First-principles data

Crystal  Symmetry  Method  Remark  Energy of mixing from Bi2Sb2Se3Te3 and As2Sb2Se3Te3 in the Cm structure [meV/atom]
BiAs3Sb4Se6Te6  Pm  PET-OMat-S (machine-learned potential)  doubtful: it includes the strain energy of another functional's geometry  12.56